Simulation summary

Compound & Symmetry & Functional & Result \\
\hline
FeCuICl3 & P1 & r2SCAN+U+rVV10 & distance to the next valence band of its spin 0.01 eV \\
Rb3Cm(PO4)2 & P-3m1 & r²SCAN & distance to the next valence band of its spin 0.17 eV \\
Ru2In2O7 & Fd-3m & r²SCAN & distance to the next valence band of its spin 0.28 eV \\
CrCuCaS3 & P21/m & r²SCAN & distance to the next valence band of its spin 0.00 eV \\
PuCuRb2Br6 & C2/m & r2SCAN+rVV10 & distance to the next valence band of its spin 0.21 eV \\
LiPuH2F6 & P21/c & r²SCAN & distance to the next valence band of its spin 0.00 eV \\
Pb2PaBr8 & C2/m & r2SCAN+rVV10 & distance to the next valence band of its spin 1.95 eV; distance to the valence top of the other spin 1.96 eV \\
Np3Ba4LiO12 & Im-3m & r²SCAN & distance to the next valence band of its spin 0.00 eV \\
MnMg2Rb3Cl9 & P-3m1 & r2SCAN+U+rVV10 & distance to the next valence band of its spin 0.06 eV \\
FeSrIO6 & P312 & r²SCAN & distance to the next valence band of its spin 0.08 eV \\
CrAlNiO4 & P4122 & r2SCAN+U & distance to the next valence band of its spin 0.00 eV \\
PuTlBr6 & R-3 & r2SCAN+rVV10 & distance to the next valence band of its spin 0.00 eV \\